According to r²SCAN with HSE06 band edges, Rh on Al's site in InAl3As4 (space group P-43m) (an ordered alloy) has a max. stable charge state q of 2 e and a lowest stable charge state of -2 e.

At the LAK on r²SCAN geometries level, a Ga atom (bonded to 4 O; 3.73 Å from the defect) at interstitial H (charge +1; as a hydroxyl; nearest metals Ga at 2.5 Å, Zn at 2.6 Å, Zn at 2.7 Å, Ga at 2.8 Å and Zn at 3.0 Å) in amorphous Ga-Zn-O with Ga:Zn = 1:2 (remark: such values missed their lab check; a learned potential made the glass; includes a lasting rearrangement of the glass) shows a ⁷¹Ga NMR quadrupolar coupling parameter C_Q of -9.5 MHz.

At the PBEsol ΔSCF on r²SCAN+rVV10 geometries level, an O atom (bonded to Mo, and to Ti of the surface) of intact adsorbed MoOCl4 on clean (001) face of TiSi₂ in the C54 structure (surface concentration Γ = 0.64 nm⁻²) (remark: its lab check passed, but had no case like this; the thin slab distorts; the surface is metastable, as it has a lower form; partly dissociated, with a bond stretched by over 18%; at best metastable, as a reacted form is lower) shows an O 1s binding energy (referenced to the Fermi level, calibrated to one measured line) of 529.60 eV.

At the HSE06 on r²SCAN geometries level, a Ga atom (bonded to 4 O; 3.58 Å from the defect) at an O vacancy holding one H (charge +1; as H on metal; the missing O was bonded to 2 Ga and 1 Zn; nearest metals Zn at 1.9 Å, Ga at 2.0 Å, Ga at 3.1 Å, Zn at 3.3 Å and Zn at 3.5 Å) in amorphous Ga-Zn-O with Ga:Zn = 1:1 (remark: such values missed their lab check; a learned potential made the glass) shows a ⁷¹Ga NMR quadrupolar coupling parameter C_Q of 19.4 MHz.

At the r²SCAN level, a C-on-O substitution in monoclinic ZrO₂ (O site in a shell of 3 Zr, mean radius 2.09 Å, charge states +2 and +1 with net moments of 2 μB and 1 μB respectively, the +1 state being metastable) (remark: one charge is never the lowest (negative U); the spin is unsure; from an extrapolated curve; such barriers missed their lab check, and real ones can be far lower) shows an electron capture barrier Eb (classical, CCD, initial charge state q = +2) of 0.27 eV.

At the B3LYP-D4/C-PCM level, the aqueous cleavage of the Si-H bond of Si(CH3)3-H (a cluster model of hydrogen-rich SiC or SiCO) by HF2⁻ (3 further explicit waters, etchant at 1 mol/L, direct path with no adduct) (remark: this method missed its lab check) shows a free energy difference at 25 °C between the two points that fix the ωB97M-V barrier (upper minus lower) of 113.7 kJ mol⁻¹.

According to HSE, interstitial B inside the layer in free-standing monolayer 1T-HfS2 (remark: such values missed their lab check) has a (0/1+) level relative to the valence band maximum of 1.84 eV, a (0/1+) level's depth below the conduction band minimum of 0.34 eV and a (+1/0) transition level referenced to vacuum of -5.22 eV.

According to one-shot HSE06 on r²SCAN+rVV10 orbitals and geometries, a free-standing (111) slab of polar orthorhombic (Pca21) HfO₂ with 6 cation layers (polar c axis, 1×2 cell, 2 OH⁻ on the P+ face and 2 H⁺ on the P− face, 2 La_Hf + 1 V_O per 90 Å² cell, La in the outermost cation layer of the P+ face) (remark: the same calculation in r2SCAN+rVV10 missed its lab check) has a ΔE_seg referenced to the film's central layers (negative if exothermic) of -2.375 eV per La.

At the RPBE//r²SCAN+rVV10 level, initially bare Co(0001), after adsorbing 1.6 Cl per nm² (0.63 nm² cell) (remark: r2SCAN+rVV10 missed its lab check on level shifts) shows a work function Φ of 4.81 eV and a work function change relative to the unmodified surface of -0.02 eV.

At the r²SCAN level, GaAlAs₂ (P-4m2) containing 1.4×10²¹ Zn atoms/cm³ in place of 12.5% of the Ga atoms (neutral dopants arranged periodically in an ordered alloy, cell fixed to the undoped r2SCAN cell) (remark: not checked against measurements) shows an average relative lattice constant change expected on relaxing the supercell of -0.043 %, a c-axis lattice strain upon cell relaxation of -0.031 %, a basal-plane strain upon cell relaxation of -0.049 %, a doping-induced linear strain coefficient β (ε = βN) of -0.32 Å³ and a calculated change in Eg due only to the lattice strain from the dopants of 0.004 eV.

At the rev-vdW-DF2//r²SCAN+rVV10 level, the reaction O-AlMe2* + MeNH2 → O-AlMe(NHMe)* + CH4 (co-reactant's ligand exchange; following O-H* + AlMe3 → O-AlMe2* + CH4; the grafted Al is bonded to one O and one OH of the surface) on α-cristobalite SiO₂(101) surface with 4.9 single silanol groups/nm² (computational cell spanning 1.63 nm^2) (remark: r2SCAN+rVV10 missed its lab check on barriers) shows an E_act (adsorbed reactants → TS) of 0.84 eV, an energy of the transition state with respect to the infinitely separated reactants of -0.29 eV and a transition-state energy relative to the adsorbed products of 0.26 eV.

According to PBEsol on r²SCAN geometries, an added Fe atom in hexagonal zirconium boride (ZrB₂) (space group P6/mmm, No. 191) (having replaced one B by kick-out, that B pushed off its site) has a μ(Fe) of 0 μ_B.